DFT-PBEsol predicts that a (10-11) film of Co2PdNi2 (about 9 Å thick (on the ordered crystal's own axes), with Pt for the outermost Pd) has a work function Φ of 4.96 eV. DFT (LDA) gives Mo3GeSi5 (Imm2) a calculated VBM–CBM gap of 0.00 eV. DFT (LDA) gives Zn2Ga2Al3 (P-1) a density of states within about 0.4 eV of the Fermi energy of 0.366 states/eV per atom. MS1 predicts that a neutral vacant F site in a sheet of Ti2CF2 (45-atom cell, from the pure elements) (remark: doubtful: it includes the strain energy of another functional's geometry) has an E_f of 5.34 eV. DFT-PBEsol predicts that Pt substituting for Cu (next to 7 Cu, 4 Ga and 1 Ge) in Cu4GaGe (Imma) (3.12% Pt) has a density of states within about 0.4 eV of the Fermi energy of 0.252 states/eV per atom. MACE-MPA-0 (machine-learned potential) gives Zr6ON3 (R3) a transverse sound velocity v_t of the polycrystalline aggregate of 3.712 km/s and a θ_D^el of 504.0 K. DFT-PBEsol gives the (100) surface of UIrSi3 (I4mm) (8.2 Å film) a net spin moment of 0.44 μB/atom. r2SCAN-L predicts that Ag4TeO5 (I4/m) (remark: doubtful: the gap is so narrow that the bands may be crossed or inverted) has a calculated smallest direct gap of 0.180 eV. DFT (r2SCAN) predicts that a neutral Ir-on-Hf antisite in ScHfIrCo (F-43m) (32-atom cell, from the pure elements) has an E_f of 1.94 eV. r2SCAN+SOC predicts that a neutral vacant Ir site (site 3 of 4) in Sr3YIr8 (Cm) (36-atom cell, from the pure elements) (remark: doubtful: it includes the strain energy of another functional's geometry) has an E_f of 1.60 eV. N12 gives the (100) surface plane of Ag5Cu2 (C2/m) (9.5 Å film) a density of states within about 0.2 eV of the Fermi energy of 0.299 states/eV per atom. hybrid DFT (HSE06) gives a neutral O interstitial in TiTa5W6 (C2/m) (24-atom cell, from the pure elements) (remark: doubtful: it includes the strain energy of another functional's geometry) an E_f of -2.98 eV. PET-OMat-S (machine-learned potential) predicts that the (10-10) surface of Rh5Co (P-3m1) (9.2 Å film) has a surface formation energy of 2.26 J/m2. DD-PBE0 predicts that B incorporated on the Ge sublattice in Sr3GeO5 (I4/mcm) (1 in 4) has a calculated largest energy gap near the Fermi level of 5.006 eV, a calculated energy gap between occupied and unoccupied states of 0.000 eV, a total magnetic moment per cell of 1 μB and a largest atomic spin magnetic moment of 0.163 μB. DFT-PBEsol gives Fe6PtNi2 (C2/m) a volume per atom of 11.6 Å^3/atom. N12 predicts that the (10-10) surface plane of YTaN2 (R-3m) (3.7 Å film) has a work function Φ of 3.07 eV. optB88-vdW gives Ba2Sr2Ca3 (R-3m) a density of states within about 0.4 eV of the Fermi energy of 1.385 states/eV per atom. hybrid DFT (HSE06) gives the (11-20) surface plane of Y2NiAs2 (P6_3/mmc) (8.1 Å film) a calculated smallest direct gap of 0.570 eV. MS0 gives a neutral vacant N site (site 3 of 8) in Ta2W5MoN8 (P1) (32-atom cell, from the pure elements) (remark: doubtful: it includes the strain energy of another functional's geometry) an E_f of -0.35 eV. DFT (r2SCAN) gives SrTl2As2 (C2/m) a calculated VBM–CBM gap of 0.00 eV. DFT (r2SCAN) gives a neutral vacant F site (site 3 of 3) in Cs3CuF6 (P-1) (30-atom cell, from the pure elements) an E_f of 2.39 eV. DFT-PBEsol predicts that CsZnInP2 (C2/m) has a lowest zone-center optical phonon frequency (negative if imaginary) of 36.91 cm-1. EAM (force field) predicts that FePt4Pd (P4/mmm) has a lowest zone-center optical phonon frequency (negative if imaginary) of 53.93 cm-1. hybrid DFT (HSE06) predicts that Hg incorporated on the Na sublattice (6-fold site) in Na2ZnGe2S6 (Cc) (1 in 8) has a calculated largest energy gap near the Fermi level of 1.363 eV, a calculated energy gap between occupied and unoccupied states of 0.852 eV, a total magnetic moment per cell of 1 μB and a largest atomic spin magnetic moment of 0.334 μB. Measurements on undoped Na2ZnGe2S6 (Cc) find a band gap of 3.25 eV.